First-principles data

G0W0@ωB97X-D3(BJ)//ωB97X-D3(BJ) gives gaseous GaF(OH) (name: fluoro(hydroxo)gallium) (remark: not checked against measurements) an ionisation energy of occupied level 1, counted from the highest, degenerate levels grouped of 9.5 eV, an ionisation energy of occupied level 2, counted from the highest, degenerate levels grouped of 12.3 eV, an ionisation energy of occupied level 3, counted from the highest, degenerate levels grouped of 12.9 eV, an ionisation energy of occupied level 4, counted from the highest, degenerate levels grouped of 14.0 eV, an ionisation energy of occupied level 5, counted from the highest, degenerate levels grouped of 14.1 eV and an ionisation energy of occupied level 6, counted from the highest, degenerate levels grouped of 15.0 eV.
G0W0@ωB97X-D3(BJ)//ωB97X-D3(BJ) predicts that gaseous V(NtBu)H3 (name: (tert-butylimido)trihydridovanadium) (remark: not checked against measurements) has an ionisation energy of occupied level 1, counted from the highest, degenerate levels grouped of 10.4 eV, an ionisation energy of occupied level 2, counted from the highest, degenerate levels grouped of 10.6 eV, an ionisation energy of occupied level 3, counted from the highest, degenerate levels grouped of 11.6 eV, an ionisation energy of occupied level 4, counted from the highest, degenerate levels grouped of 12.6 eV, an ionisation energy of occupied level 5, counted from the highest, degenerate levels grouped of 12.9 eV and an ionisation energy of occupied level 6, counted from the highest, degenerate levels grouped of 13.4 eV.
G0W0@ωB97X-D3(BJ)//ωB97X-D3(BJ) gives gaseous Mo(PF3) (name: (trifluorophosphine)molybdenum) (remark: not checked against measurements; a ground state's spin is unsure) an ionisation energy of occupied level 1, counted from the highest, degenerate levels grouped of 6.4 eV, an ionisation energy of occupied level 2, counted from the highest, degenerate levels grouped of 7.4 eV, an ionisation energy of occupied level 3, counted from the highest, degenerate levels grouped of 7.9 eV, an ionisation energy of occupied level 4, counted from the highest, degenerate levels grouped of 8.0 eV, an ionisation energy of occupied level 5, counted from the highest, degenerate levels grouped of 8.6 eV and an ionisation energy of occupied level 6, counted from the highest, degenerate levels grouped of 12.2 eV.
G0W0@ωB97X-D3(BJ)//ωB97X-D3(BJ) gives gaseous Ti(tBu)(OMe)3 (name: (tert-butyl)trimethoxotitanium) (remark: not checked against measurements) an ionisation energy of occupied level 1, counted from the highest, degenerate levels grouped of 8.1 eV, an ionisation energy of occupied level 2, counted from the highest, degenerate levels grouped of 10.3 eV, an ionisation energy of occupied level 3, counted from the highest, degenerate levels grouped of 10.6 eV, an ionisation energy of occupied level 4, counted from the highest, degenerate levels grouped of 11.0 eV, an ionisation energy of occupied level 5, counted from the highest, degenerate levels grouped of 11.4 eV and an ionisation energy of occupied level 6, counted from the highest, degenerate levels grouped of 12.8 eV.
G0W0@ωB97X-D3(BJ)//ωB97X-D3(BJ) predicts that gaseous Cr(CO)4(CNMe) (name: tetracarbonyl(methyl isocyanide)chromium) (remark: not checked against measurements) has an ionisation energy of occupied level 1, counted from the highest, degenerate levels grouped of 7.1 eV, an ionisation energy of occupied level 2, counted from the highest, degenerate levels grouped of 7.3 eV, an ionisation energy of occupied level 3, counted from the highest, degenerate levels grouped of 12.9 eV, an ionisation energy of occupied level 4, counted from the highest, degenerate levels grouped of 13.1 eV, an ionisation energy of occupied level 5, counted from the highest, degenerate levels grouped of 13.1 eV and an ionisation energy of occupied level 6, counted from the highest, degenerate levels grouped of 13.5 eV.
G0W0@ωB97X-D3(BJ)//ωB97X-D3(BJ) predicts that gaseous ZrCp2Cl2 (name: dichlorobis(cyclopentadienyl)zirconium) (remark: not checked against measurements) has an ionisation energy of occupied level 1, counted from the highest, degenerate levels grouped of 8.8 eV, an ionisation energy of occupied level 2, counted from the highest, degenerate levels grouped of 9.3 eV, an ionisation energy of occupied level 3, counted from the highest, degenerate levels grouped of 10.0 eV, an ionisation energy of occupied level 4, counted from the highest, degenerate levels grouped of 10.6 eV, an ionisation energy of occupied level 5, counted from the highest, degenerate levels grouped of 11.2 eV and an ionisation energy of occupied level 6, counted from the highest, degenerate levels grouped of 11.5 eV.
G0W0@ωB97X-D3(BJ)//ωB97X-D3(BJ) gives gaseous GaMe(OSiMe3) (name: methyl(trimethylsiloxo)gallium) (remark: not checked against measurements) an ionisation energy of occupied level 1, counted from the highest, degenerate levels grouped of 7.7 eV, an ionisation energy of occupied level 2, counted from the highest, degenerate levels grouped of 10.2 eV, an ionisation energy of occupied level 3, counted from the highest, degenerate levels grouped of 10.4 eV, an ionisation energy of occupied level 4, counted from the highest, degenerate levels grouped of 11.1 eV, an ionisation energy of occupied level 5, counted from the highest, degenerate levels grouped of 11.7 eV and an ionisation energy of occupied level 6, counted from the highest, degenerate levels grouped of 11.9 eV.
G0W0@ωB97X-D3(BJ)//ωB97X-D3(BJ) gives gaseous TeO2Br2 (name: dibromodioxotellurium) an ionisation energy of occupied level 1, counted from the highest, degenerate levels grouped of 11.6 eV.
G0W0@ωB97X-D3(BJ)//ωB97X-D3(BJ) predicts that gaseous Si2H5(NiPr2) (name: (diisopropylamino)disilane) has an ionisation energy of occupied level 1, counted from the highest, degenerate levels grouped of 8.1 eV, an ionisation energy of occupied level 2, counted from the highest, degenerate levels grouped of 10.7 eV, an ionisation energy of occupied level 3, counted from the highest, degenerate levels grouped of 11.3 eV, an ionisation energy of occupied level 4, counted from the highest, degenerate levels grouped of 11.9 eV, an ionisation energy of occupied level 5, counted from the highest, degenerate levels grouped of 12.0 eV and an ionisation energy of occupied level 6, counted from the highest, degenerate levels grouped of 12.2 eV.
G0W0@ωB97X-D3(BJ)//ωB97X-D3(BJ) predicts that gaseous SnBr2I (name: dibromoiodotin) (remark: not checked against measurements) has an ionisation energy of occupied level 1, counted from the highest, degenerate levels grouped of 9.0 eV, an ionisation energy of occupied level 2, counted from the highest, degenerate levels grouped of 10.2 eV, an ionisation energy of occupied level 3, counted from the highest, degenerate levels grouped of 10.4 eV, an ionisation energy of occupied level 4, counted from the highest, degenerate levels grouped of 10.9 eV, an ionisation energy of occupied level 5, counted from the highest, degenerate levels grouped of 11.1 eV and an ionisation energy of occupied level 6, counted from the highest, degenerate levels grouped of 11.5 eV.
G0W0@ωB97X-D3(BJ)//ωB97X-D3(BJ) gives gaseous GeH2Et2 (name: diethylgermane) an ionisation energy of occupied level 1, counted from the highest, degenerate levels grouped of 10.2 eV, an ionisation energy of occupied level 2, counted from the highest, degenerate levels grouped of 10.7 eV, an ionisation energy of occupied level 3, counted from the highest, degenerate levels grouped of 11.5 eV, an ionisation energy of occupied level 4, counted from the highest, degenerate levels grouped of 12.7 eV, an ionisation energy of occupied level 5, counted from the highest, degenerate levels grouped of 13.2 eV and an ionisation energy of occupied level 6, counted from the highest, degenerate levels grouped of 14.5 eV.
G0W0@ωB97X-D3(BJ)//ωB97X-D3(BJ) predicts that gaseous TaCl4(dmae) (name: tetrachloro(2-dimethylaminoethoxo)tantalum) (remark: not checked against measurements) has an ionisation energy of occupied level 1, counted from the highest, degenerate levels grouped of 10.4 eV, an ionisation energy of occupied level 2, counted from the highest, degenerate levels grouped of 10.7 eV, an ionisation energy of occupied level 3, counted from the highest, degenerate levels grouped of 11.0 eV, an ionisation energy of occupied level 4, counted from the highest, degenerate levels grouped of 11.0 eV, an ionisation energy of occupied level 5, counted from the highest, degenerate levels grouped of 11.1 eV and an ionisation energy of occupied level 6, counted from the highest, degenerate levels grouped of 11.4 eV.
G0W0@ωB97X-D3(BJ)//ωB97X-D3(BJ) predicts that gaseous Sc(SH) (name: (sulfanyl)scandium) (remark: not checked against measurements; a ground state's spin is unsure; spin-contaminated) has an ionisation energy of occupied level 1, counted from the highest, degenerate levels grouped of 6.4 eV, an ionisation energy of occupied level 2, counted from the highest, degenerate levels grouped of 6.5 eV, an ionisation energy of occupied level 3, counted from the highest, degenerate levels grouped of 9.4 eV, an ionisation energy of occupied level 4, counted from the highest, degenerate levels grouped of 10.2 eV, an ionisation energy of occupied level 5, counted from the highest, degenerate levels grouped of 13.3 eV and an ionisation energy of occupied level 6, counted from the highest, degenerate levels grouped of 21.2 eV.
G0W0@ωB97X-D3(BJ)//ωB97X-D3(BJ) gives gaseous Ru(NMe2) (name: (dimethylamido)ruthenium) (remark: not checked against measurements) an ionisation energy of occupied level 1, counted from the highest, degenerate levels grouped of 6.7 eV, an ionisation energy of occupied level 2, counted from the highest, degenerate levels grouped of 6.8 eV, an ionisation energy of occupied level 3, counted from the highest, degenerate levels grouped of 6.8 eV, an ionisation energy of occupied level 4, counted from the highest, degenerate levels grouped of 7.9 eV, an ionisation energy of occupied level 5, counted from the highest, degenerate levels grouped of 8.1 eV and an ionisation energy of occupied level 6, counted from the highest, degenerate levels grouped of 8.9 eV.
G0W0@ωB97X-D3(BJ)//ωB97X-D3(BJ) predicts that gaseous NbBr (name: niobium monobromide) (remark: not checked against measurements) has an ionisation energy of occupied level 1, counted from the highest, degenerate levels grouped of 7.3 eV, an ionisation energy of occupied level 2, counted from the highest, degenerate levels grouped of 7.3 eV, an ionisation energy of occupied level 3, counted from the highest, degenerate levels grouped of 7.7 eV, an ionisation energy of occupied level 4, counted from the highest, degenerate levels grouped of 7.9 eV, an ionisation energy of occupied level 5, counted from the highest, degenerate levels grouped of 10.3 eV and an ionisation energy of occupied level 6, counted from the highest, degenerate levels grouped of 10.6 eV.
G0W0@ωB97X-D3(BJ)//ωB97X-D3(BJ) gives gaseous SiCl2(OSiMe3) (name: dichloro(trimethylsiloxo)silicon) (remark: not checked against measurements) an ionisation energy of occupied level 1, counted from the highest, degenerate levels grouped of 9.0 eV, an ionisation energy of occupied level 2, counted from the highest, degenerate levels grouped of 11.0 eV, an ionisation energy of occupied level 3, counted from the highest, degenerate levels grouped of 11.8 eV, an ionisation energy of occupied level 4, counted from the highest, degenerate levels grouped of 12.1 eV, an ionisation energy of occupied level 5, counted from the highest, degenerate levels grouped of 12.4 eV and an ionisation energy of occupied level 6, counted from the highest, degenerate levels grouped of 12.7 eV.